Crystal  Method  log base 10 of the area-specific contact resistance in Ω cm²
substitutional B on Si site 1 of plane 4, with 4 Si nearest neighbors, in sample 3 of an amorphous Co0.50Si0.50 contact to Si  a tunnelling model on r2SCAN (our DFT code, on VASP's structure)  -9.47